Calculations on S2Sc2Te [Immm] with r2SCAN yield a lattice constant a of 3.916 Å, a b of 5.100 Å, a unit cell dimension c of 12.64 Å, a theoretical density of 3.705 g/cm3 and a mean nearest-neighbour distance of 2.640 Å.

Calculations on ordered Ba0.75Sr0.25CuO2 [Cm] (+3% (010) biaxial strain) with sX-LDA yield a calculated energy band gap of 0.0 eV.

With SG4, we obtain for BeCd3Se2Te2 [Pmm2] a calculated E_g^dir of 0.682 eV.

Calculations on Mo2N4VZr [P2/m] (P2/m configuration, 44% heteroatomic pairs) with r²SCAN+rVV10 yield a V/N of 10 Å³/atom.

Calculations on TlMnF6 [R-3] with r2SCAN yield a transverse elastic wave velocity in the polycrystal of 1.630 km/s and a Debye temperature derived from elastic moduli of 216.0 K.

With r2SCAN, we obtain for Cr5Ru3 [Cmmm] (on the lattice of Cr5Fe3) a DOS within ~0.2 eV of E_F of 1.081 states/eV per atom, a Hill shear modulus of 101.1 GPa, a VRH Young's modulus of 272.5 GPa, a ν_VRH of 0.347, a longitudinal wave speed c_L in a polycrystal of 6.744 km/s and a transverse elastic wave velocity in the polycrystal of 3.263 km/s.

Calculations on tetragonal zinc orthotitanate with HSE06 yield a calculated E_g^dir of 4.215 eV. Experiment gives Zn2TiO4 (cubic inverse spinel, Fd-3m) an optical gap of 3.56 eV (direct Tauc plot, phase assigned within multiphase powder, diffuse reflectance Tauc plot).

With PBEsol, we obtain for CoGe2NiTi2 [Pmc2_1] a lowest zone-centre optic mode frequency (negative when imaginary) of 100.7 cm-1.